{"formula": "Mn2O(PO4)", "sg": "No. 15", "xc": "DFT-HSE06", "calculated energy band gap [eV]": 1.99}
{"formula": "PdCuIn4", "sg": "No. 97", "xc": "DFT-r2SCAN", "remark": "metallic, and in good metals electrons carry most of the heat", "electronic heat conductivity λ_e at 300 K by the Wiedemann–Franz–Lorenz law [W/m-K]": 62, "B/G": 3.64, "longitudinal sound velocity v_L [km s⁻¹]": 3.61, "shear-wave speed c_s [km s⁻¹]": 1.62, "Debye sound velocity v_D [km s⁻¹]": 1.83, "θ_D [K]": 201, "minimum lattice thermal conductivity κ_min [W/m-K]": 0.52}
{"formula": "C19H15N3O2", "sg": "P-1", "xc": "r2SCAN+rVV10", "electron effective mass m_e* at 8° to [110] [mₑ]": 2.1, "electron effective mass m_e* at 22° to [1−10] [mₑ]": 10, "electron effective mass m_e* at 12° to [10−1] [mₑ]": 33}
{"formula": "KNiIrF6", "sg": "No. 74", "xc": "r2SCAN+U", "⟨V_Bader⟩(K) [Å³]": 23.2, "⟨V_Bader⟩(Ni) [Å³]": 8.6, "⟨V_Bader⟩(Ir) [Å³]": 14.4, "⟨V_Bader⟩(F) [Å³]": 14.1}
{"formula": "PuOBr", "sg": "No. 129", "xc": "DFT-r2SCAN", "effective mass of electrons [mₑ]": 6.60}
{"formula": "Zr3Se", "sg": "No. 82", "xc": "DFT-r2SCAN", "free-carrier plasma frequency [eV]": 1.50, "root mean square (RMS) electron velocity on the Fermi surface [×10⁵ m/s]": 1.59, "ρλ [×10⁻¹⁶ Ω m²]": 38.4, "lowest free-carrier plasma energy [eV]": 1.34, "maximum plasma energy ħω_p [eV]": 1.57, "ρλ product along the best axis [×10⁻¹⁶ Ω m²]": 36.0}
{"formula": "ScNi4Zn8", "sg": "No. 139", "xc": "DFT-r2SCAN", "position of the reflectivity dip [nm]": 650, "minimum reflectance of the dip [%]": 52}
{"formula": "Nb2RuAu", "sg": "No. 139", "xc": "DFT-r2SCAN", "niobium 4d occupation number per atom": 4.2, "occupied Nb 4d band centre relative to E_F [eV]": -2.33, "ruthenium 4d occupation number per atom": 7.3, "occupied Ru 4d band centre relative to E_F [eV]": -2.40, "gold 5d occupation number per atom": 9.4, "occupied Au 5d band centre relative to E_F [eV]": -5.78}